Calculated properties

amorphous phase of In-Ga-Zn-O with 5:1:6 cation stoichiometry, O atom (bonded to 1 In and 3 Zn; 3.43 Å from the defect) at an O vacancy holding one H (charge +1; as H on metal; the missing O was bonded to 1 In and 2 Zn; nearest metals Zn at 1.9 Å, Zn at 2.0 Å, In at 2.3 Å, Zn at 2.8 Å and Zn at 3.1 Å) by r2SCAN meta-GGA (remark: such values missed their lab check; a learned potential made the glass; includes a lasting rearrangement of the glass) -> NQCC C_Q for ¹⁷O 2.08 MHz, electric-field-gradient (EFG) asymmetry η 0.26
hydroxylated (101) face of α-cristobalite SiO2 with 4.9 OH nm⁻² present as single silanols, band of the torsion of OH bonded to Ru (mixed with the torsion of OH bonded to Si; one mode per cell) at the reacting site after the step O-Ru(C5H5)* + H2O → O-Ru(OH)* + CpH (earlier: RuCp2 binds at O-H and loses Cp as CpH), supercell cross-section 1.6 nm² by DFT (PBEsol) (remark: not checked against measurements; the product may have lower forms; less sure, as it couples to atoms that were held) -> infrared band strength per cell for out-of-plane polarisation 11 km/mol
reaction Rh(C2H4)2(acac)* → Rh(CH3C(O)CHC(CH2)O)(C2H4)2* + H* on Rh(111) precovered with 5.1 C2H5 per nm², 1.57 nm² cell, acac: acetylacetonate by harmonic transition-state theory on optB88-vdW//rev-vdW-DF2 (remark: the same calculation in rev-vdW-DF2 missed its lab check on clean surfaces' barriers; the barrier may be too high, as the path starts above the reactants' lowest state; may be too fast, as any rise to the separated fragments isn't counted) -> log10 of the rate constant of the forward reaction in s⁻¹ at 200 °C -3.1, log10 of the rate constant of the forward reaction in s⁻¹ at 300 °C -0.5, log10 of the rate constant of the forward reaction in s⁻¹ at 400 °C 1.3, log10 of the reactive sticking coefficient at 300 °C, neglecting site blocking by the layer -10.3
SiH2Cl2 adsorbate on a C54-type TiSi2(111) slab with Si termination and 4.4 preadsorbed CH3CH(CH3)O per nm², cell cross-section 1.36 nm^2 by rev-vdW-DF2 (remark: this method missed its lab check on clean surfaces; the surface itself rearranges; the layer rearranges into a lower form than its reference; an adsorbed state may be short-lived; the search may have missed a lower arrangement of the layer; it binds differently on the clean surface) -> change in adsorption energy relative to the clean surface (positive = weaker binding) 0.21 eV
wurtzite AlN (P63mc), S on N's site next to Zr on Al's site, charge +1, spin 1/2, about Cs symmetry by r2SCAN on HSE06 geometries -> integrated spin density summed over all Al sites 0.17 electrons, integrated spin density summed over all N sites 0.19 electrons, integrated spin density summed over all S sites 0.07 electrons, integrated spin density summed over all Zr sites 0.57 electrons
amorphous phase of In-Ga-Zn-O with 2:1:1 cation stoichiometry, O atom (neighbours Ga at 1.89 Å (which has 5 O), In at 2.14 Å (6 O), In at 2.18 Å (6 O), In at 2.48 Å (6 O)), defect-free, melt-quenched sample 8, broadened by 1 eV, energy scale aligned to the experimental peak of ZnO by r2SCAN with a full core hole (remark: such values missed their lab check; a learned potential made the glass) -> O K-edge absorption onset at a cross section of 0.25 Mb 532.07 eV, O K-edge absorption centroid position in the 528–548 eV window 538.38 eV, O K-edge XANES peak energy (peak 1 of 3) 533.9 eV, O K-edge XAS peak position (peak 2 of 3) 536.5 eV, E_peak (O K-edge absorption, peak 3 of 3) 539.1 eV
single W adatom on graphene with its in-plane lattice constant expanded by 1.5% in both directions by rev-vdW-DF2 (remark: the same calculation in r2SCAN+rVV10 missed its lab check on metal adatoms; relaxed in another spin state, of nearly the same energy; functionals disagree on its spin) -> ΔE_ads from the free atom (negative = exothermic) -0.940 eV
4H-silicon carbide, complex formed by boron replacing carbon and chlorine replacing carbon (BC–ClC), 4H polytype, charge +1, spin 1/2, on the hexagonal site of C and the quasi-cubic site of C, about Cs symmetry, nucleus: C with 4 Si at 1.83 to 1.91 Å, 1.83 Å from the atom with the most spin, mean of 2 alike by HSE06 hybrid DFT -> ¹³C isotropic hyperfine parameter a_iso 30.8 MHz, ¹³C anisotropic hyperfine parameter b (A∥ = a + 2b) 2.15 MHz, Voronoi atomic spin population ρ 0.032 electrons, local s-channel spin population (PAW-sphere projection) 0.004 electrons, p-orbital spin population in the atom's PAW sphere 0.005 electrons